TPSS gives Mg5Cd3S8 in P-42m (remark: doubtful: it includes the strain energy of another functional's geometry) a formation enthalpy of -1.2 eV per atom. PBEsol predicts that KZnSb in P6_3mc has a formation enthalpy of -0.3 eV per atom. PET-OMat-S (machine-learned potential) predicts that Co2Pt2SiGe in P-6m2 has a formation enthalpy of -0.3 eV per atom. MACE-MPA-0 (machine-learned potential) predicts that a 2D form of VMoSe4 has a formation enthalpy of -0.7 eV per atom. PET-MAD-S 1.6 (machine-learned potential) gives Nb5CN4 in R-3m a formation enthalpy of -1.1 eV per atom. revPBE gives TiW in Cmmm (remark: doubtful: it includes the strain energy of another functional's geometry) a formation enthalpy of 0.0 eV per atom. PBEsol predicts that KSrNbSbO6 in F-43m has a formation enthalpy of -2.3 eV per atom. optB88-vdW gives In2TeSe in R3m a formation enthalpy of -0.4 eV per atom. RPBE predicts that InGaSb2 in R-3m (remark: doubtful: it includes the strain energy of another functional's geometry) has a formation enthalpy of 0.1 eV per atom. r2SCAN+rVV10 gives MoB4 in Immm (remark: doubtful: it includes the strain energy of another functional's geometry) a formation enthalpy of -0.2 eV per atom. PBE+U predicts that CaFeF4 in I4/mcm has a formation enthalpy of -3.4 eV per atom. PET-OMat-S (machine-learned potential) gives BaSi6N8 in Imm2 a formation enthalpy of -1.2 eV per atom. rVV10 gives B6N5Sb in R32 a formation enthalpy of -0.3 eV per atom. LDA gives Sn2Si3C4Ge in R3m a formation enthalpy of 0.5 eV per atom. MACE-MPA-0 (machine-learned potential) predicts that WNbSb2 in P-6m2 (remark: doubtful: it relaxed to a cell whose proportions differ from the given one's by over 8%) has a formation enthalpy of 0.3 eV per atom. SCAN gives NbTiCN in R3m (remark: doubtful: it includes the strain energy of another functional's geometry) a formation enthalpy of -1.2 eV per atom.